Crystal	Space group	System	Functional	Electron work function [eV]	measured
La2Pd3AlSi4	P-4m2	(100) surface, ending in LaPdAlSi2 over LaPd2Si2	r²SCAN	4.06	-
columbium carbide	#194	(10-11) surface plane, terminated by a half layer of Nb over C (out of 3 C), C, a half layer of Nb, C, Nb, 2 Nb and 3 C	r²SCAN	3.59	NbC (Fm-3m): work function 3.8 eV
DyCuGe	#186	(10-10) surface plane, terminated by a half layer of Dy over CuGe	r²SCAN	2.30	-
Cu₂ZnGeTe₃S	#8	(110) surface plane, terminated by a half layer of Te over Zn	r²SCAN+rVV10	4.99	-
YPt₂In	#194	(0001) surface plane, terminated by a half layer of In over Pt	r²SCAN	4.12	-
V₃Se₄	#12	(40-1) surface plane, terminated by Se (out of VSe₂) over V, Se and V	r²SCAN	4.96	-
molybdenum dinitride	#194	(0001) surface plane, terminated by N over Mo	r²SCAN	6.75	-
SrNiSn₃	#107	(101) surface plane, terminated by Sr over Sn and Sn	r²SCAN	2.32	-
Ti2P	P-62m	(11-20) surface, ending in Ti over 2 Ti	r²SCAN	3.83	-
Y₃Mg₃RhPtCu	#174	(11-20) surface plane, terminated by a half layer of Mg over 2 Mg	r²SCAN	3.30	-
YGe	#62	(001) surface plane, terminated by Y over Ge	r²SCAN	3.21	-
Ni₄Ge₃Si	#6	(100) surface plane, terminated by a half layer of Ge over Ge and 2 Ni	r²SCAN	4.80	-